First-principles data

## short-circuited Mo(110)/Hf0.5Zr0.5O2(001)/Mo(110) capacitor with a polar Pca2_1 film, 8-cation-plane ordered alloy film, ε_biaxial = -1%, Mo (bcc) strained to match, abrupt contacts, single-domain state, P vs. cubic fluorite
r2SCAN+rVV10 results
remark: not checked against measurements
out-of-plane polarization in the film's middle as a share of the bulk's: 102 %

## shorted NbN/Hf0.5Zr0.5O2/NbN ferroelectric capacitor (Pca21 film, all layers (001)-oriented), single-domain ordered-alloy slab with 8 cation planes, rock-salt-structured NbN strained to match it, abrupt contacts, P = 0 for cubic fluorite
r2SCAN+rVV10 results
remark: not checked against measurements; the electrode is strained by up to 6.6%; the film became distorted at an interface
out-of-plane polarization in the film's middle as a share of the bulk's: 79 %

## (001)-oriented polar orthorhombic HfO2 (space group Pca2_1) between short-circuited carbon-terminated TaC(111) electrodes, 8 cation planes thick, rock-salt TaC strained to fit the film, single domain, polarization counted from cubic fluorite
r2SCAN+rVV10 results
remark: not checked against measurements; an electrode reconstructed; an interface reacted
out-of-plane polarization in the film's middle as a share of the bulk's: 116 %

## polar orthorhombic HfO2(111) thin film (space group Pca2_1) with copper (111) top and bottom electrodes shorted together, 6 cation layers, mismatch taken up by straining the fcc Cu, abrupt interfaces, no domain walls, P = 0 taken at cubic fluorite
r2SCAN+rVV10 results
remark: not checked against measurements; the electrode is strained by up to 6.2%; an electrode reconstructed
out-of-plane polarization in the film's middle as a share of the bulk's: 94 %

## hexagonal wurtzite AlN(0001) slab between the Si-terminated (001) surfaces of two NiSi2 electrodes shorted together, ferroelectric thickness 8 cation layers, mismatch strain applied to fluorite-phase NiSi2, abrupt junctions, one domain
r2SCAN+rVV10 results
remark: not checked against measurements; an electrode reconstructed
out-of-plane polarization in the film's middle as a share of the bulk's: 101 %

## hexagonal wurtzite Al0.67Sc0.33N(0001) slab between the Ti-terminated (111) surfaces of two TiN electrodes shorted together, 8 cation planes thick, ordered alloy with zigzag chains of the rarer cation, rock-salt TiN strained to fit the film, abrupt single-domain model, with 1/3 N removed for each outermost cation at its top interface, polarized toward the top interface
r2SCAN+rVV10 results
remark: not checked against measurements; the electrode is strained by up to 5.6%
out-of-plane polarization in the film's middle as a share of the bulk's: 100 %

## a shorted capacitor of polar (Pca21) Hf0.5Zr0.5O2 (001) between Ti-ended TiN(111) electrodes, 8 cation planes thick, ordered alloy, rock-salt TiN strained to fit the film, abrupt single-domain model, polarization counted from cubic fluorite, with 1 O added for each outermost cation at its top interface, polarized toward the top interface
r2SCAN+rVV10 results
remark: not checked against measurements; a band edge is near the Fermi level in r2SCAN+rVV10, so carriers may spill into the film
out-of-plane polarization in the film's middle as a share of the bulk's: 89 %

## shorted metal/AlN/metal structure ((0001)-oriented wurtzite film, Ti(0001) electrodes), 8 cation planes thick, hcp Ti strained to fit the film, single domain
r2SCAN+rVV10 results
remark: not checked against measurements; the electrode is strained by up to 5.9%; an interface reacted
out-of-plane polarization in the film's middle as a share of the bulk's: 102 %